First-principles data

| compound | space group | system | theory | result | measured |
|---|---|---|---|---|---|
| monoclinic SrZrO3 | C2/c | - | MS-B86bl | computed VBM–CBM gap 4.5 eV | - |
| orthorhombic Al2NP(110) surface | Pmc2_1 | 9.0 Å thick layer | HLE17 | ionization potential 6.5 eV | - |
| tetragonal BaCu2Sb2(100) surface | P4/nmm | 9.3 Å thick layer | PET-MAD-S 1.6 (machine-learned potential) | γ_surf 0.7 J/m² | - |
| tetragonal Pd2Ni(100) surface | I4/mmm | 4.1 Å thick layer | HSE06 | computed VBM–CBM gap 0.0 eV | - |
| cubic VMnRuCo | F-43m | - | r²SCAN | formation energy -0.2 eV atom⁻¹ | - |
| orthorhombic IrSe2 | Pnma | - | HSEsol | computed largest energy gap near the Fermi level 0.800 eV; computed E_gap (HOMO-LUMO) 0.800 eV | optical gap 1.0 eV (300 K, direct, approximate) |
| tetragonal Rh4Zn2SnSi | P4/mmm | antimony-for-tin substitution, 1-in-4 replacement | r²SCAN | substitution energy E_sub 0.5 eV | - |
| B2 RuAl | Pm-3m | arsenic-for-ruthenium substitution, 12.5% As-doped | PBEsol+DMFT | max. long-lived d moment (PM state) 0.065 μB; largest instantaneous d-electron local moment 1.405 μB | - |
| Cd2BiSbO6 | R3 | - | r²SCAN | mass per unit volume 7.918 g/cc; average nearest-neighbor distance 2.086 Å; lattice parameter along the a axis 5.715 Å; c 14.49 Å; mean interatomic distance between bismuth and its 6 nearest neighbouring atoms 2.379 Å; mean interatomic distance between antimony and its 6 nearest neighbouring atoms 2.004 Å | - |
| orthorhombic Sr2CuSO2 | Immm | - | PBEsol | cell volume per atom 18 Å³/atom | - |
| YNiSiN | P4/nmm | (100) surface, 3.6 Å film | mBEEF | electron work function 3.6 eV | - |
| hexagonal La6AlSb2 | P-62m | - | HSE06 | near-Fermi-level density of states (DOS, window half-width ≈ 0.2 eV) 0.981 states/eV per atom | - |